Computed values

compound	space group	system	method	remark	result
gaseous Fe(CO)4	-	name: tetracarbonyliron	ωB97M-V//ωB97X-D3(BJ)	a ground state's spin is unsure	root-mean-square radius of the orbital emptied by vertical ionization 1.5 Å
the reaction Ti(NH3)F3* → Ti(NH2)(HF)F2* on N/Ti-terminated TiN(100)	-	-	optB88-vdW//rev-vdW-DF2	the same calculation in rev-vdW-DF2 missed its lab check; no saddle, and the path may rise further	energy of the proposed path's top above the adsorbed reactant 1.58 eV
rhombohedral YOF	R3̄m	B at an interstitial site, in the growth that favours it most, with chemical potentials relative to the elements of -0.1 eV for B	r²SCAN with HSE06 band edges	a lower state may be missing; not checked against measurements	formation energy with Fermi level at valence band top (charge +2) -3.54 eV; formation energy with Fermi level at valence band top (charge +1) 0.59 eV; formation energy with Fermi level at valence band top (charge 0) 5.11 eV; formation energy with Fermi level at valence band top (charge -1) 10.14 eV; formation energy with Fermi level at valence band top (charge -2) 15.32 eV; formation energy with Fermi level at valence band top (charge -3) 21.07 eV
amorphous WO3 with 4.1 OH per nm² (a model of tungsten's native oxide)	-	pyridine adsorbed, 1.46 nm² cell	transition-state theory on r²SCAN+rVV10	not checked against measurements; one patch of a glass that a learned potential made	Arrhenius activation energy of molecular desorption (250 °C) 1.08 eV; log10 of the prefactor of molecular desorption in s⁻¹ (250 °C) 17.3; log10 of the rate constant of molecular desorption in s⁻¹ (150 °C) 4.4; log10 of the rate constant of molecular desorption in s⁻¹ (250 °C) 6.9; log10 of the rate constant of molecular desorption in s⁻¹ (350 °C) 8.6; log10 of the rate constant of molecular desorption in s⁻¹ (450 °C) 9.7